Simulation summary

r2SCAN predicts that substitutional Ru on the In site (site 3 of 4) in ordered In₀.₈Al₀.₂P₀.₈As₀.₂ (Imm2) (1 out of 20) has a net spin magnetization integrated over the cell of 1 μ_B and a maximum site-projected spin moment of 0.441 μ_B.
r²SCAN+rVV10 gives substitutional As on the S site (next to 1 Mg and 3 Y) in Mg₂Y₃CrS₈ (R3̄m) (1 out of 16) (remark: doubtful) a net spin magnetization integrated over the cell of 6.997 μ_B.